Computed values

Formula; Symmetry; Case; Functional; Remark; Result; expt.
HfZrGe2O8; P2; -; MACE-MPA-0 (machine-learned potential); without LO-TO splitting; highest optical phonon frequency at Γ 731 1/cm; -
ordered Mg0.5Cd0.25Zn0.25O; P4mm; +0.8% strain applied along the [110] axis; r²SCAN+D4; -; computed band gap Eg 1.3 eV; -
hcp cobalt metal; -; -; PW91; -; net spin moment 1.6 μB/atom; saturation moment per atom = 1.715 μB (extrapolated to 0 K)
NaMn3F7; Imma; -; PBE+U; -; net spin moment 0.0 μB/atom; -
TaTeSe; -; freestanding sheet, uniaxial strain of +0.8% in the sheet plane, transverse to the shortest primitive vector; PET-MAD-S 1.6 (machine-learned potential); -; "E_strained − E_unstrained 0.416 meV per atom; 2D uniaxial stress σ (positive in tension) 0.460 N/m"; -
TaWSSe3; P3m1; +1.5% biaxial strain in the (0001) plane; PBE+D3(BJ); -; "N(E) within ~0.2 eV of EF 0.446 states/eV per atom; E_strained − E_unstrained 6.414 meV per atom; average in-plane stress (tensile positive) 3.387 GPa"; -
AgIn; C2/m; -; DFT (r2SCAN); -; "shortest Ag–neighbor distance in the first coordination shell 2.864 Å; largest Ag–ligand distance in the first coordination shell 3.561 Å"; -
CaSc2Si2O8; P-3c1; (0001) biaxial strain, ε = -2.4%; DFT (PBE); -; volume per atom 15 Å³/atom; -
ordered W0.25Mo0.75S2; P-6m2; -; PBE+D3(BJ); without LO-TO splitting; highest optical phonon frequency at Γ 469 1/cm; -
LaCaAlTiO6; F-43m; -; DFT (PBE); -; electron effective mass m* 1.04 m_0; -
Ba3SnHf2O9; P4/mmm; -; DFT (r2SCAN); without LO-TO splitting; highest optical phonon frequency at Γ 733 1/cm; -
D03 triiron aluminide; -; at a pressure of 12 GPa; revTPSS; -; "N(E) within ~0.2 eV of EF 0.798 states/eV per atom; avg. Fermi velocity vF 2.618 10⁵ m/s; spin polarization ratio near the Fermi energy -33.86 %; largest local magnetic moment (spin contribution) 2.254 μ_B"; Fe3Al (Fm-3m) at ambient pressure: ordered moment = 1.46 μB (for Fe, Fe II site, average)